Calculations on Co$_{2}$CuMo (#139) with TM yield an electronic DOS in a window of about ±0.2 eV centered on the Fermi energy of 0.619 states/eV per atom and an average Fermi velocity of 3.567 10⁵ m/s.